DFT results

PdNiZnIn (110) (F-43m, #216), 8.7 Å film by PBEsol => surface energy 1.21 J/m²
Cd2OS (Pnma, #62), Hg-for-Cd substitution (Hg_Cd) (4-fold site), 1 in 16 by HSE06 (remark: doubtful: it includes the strain energy of another functional's geometry) => substitution energy 1.48 eV
CsSnS3, (110) slab, about 7 Å thick, with Te for the outermost S by PBEsol => electron affinity 3.38 eV
Ba2LaRh (100) (P4/nmm, #129), 6.1 Å film by PBEsol => calculated band gap 0.00 eV